The reaction SiHCl2* → SiCl2* + H* (decomposition of an adsorbed fragment; the group's H moves to a surface Si atom that is three or more bonds from its site, and its Si atom bonds to a surface Si atom that is two bonds from its site) at the two atoms of one dimer (Si-SiHCl2 and Si-H) on clean Si(001)-(2×1) apart from the reaction site (2.36 nm² simulation cell) was studied in r2SCAN+rVV10 (remark: not checked against measurements), where its reaction energy equals -0.97 eV.